Calculated properties

We ran DFT-PBEsol on the band of the antisymmetric stretch of H bonded to two Si (one mode per cell) at the reacting site after the step SiH2CH3* → SiH* + CH4(g) (at two bonded surface atoms (Si-SiH2CH3 and Si-H)) on Si(110) covered with hydrogen except at the reacting site (in-plane cell area of 1.3 nm²) (remark: the product may have lower forms) and found that its ω_harm is 1555 cm-1.
When the band of the wag of SiH2 bonded to two O (mixed with the Si-O stretch of OH bonded to Si; one mode per cell) at the reacting site after the step O-SiH3* + H2O → O-SiH2(OH)* + H2 (earlier: SiH3(NiPr2) binds at O-H and loses NiPr2 as HNiPr2) on α-cristobalite SiO2(101) with a single-silanol density of 4.9 nm⁻² (in-plane cell area of 1.6 nm²) is calculated with r2SCAN+rVV10 (remark: such values missed their lab check in r2SCAN+rVV10; the product may have lower forms), the ω_harm is 939 cm-1.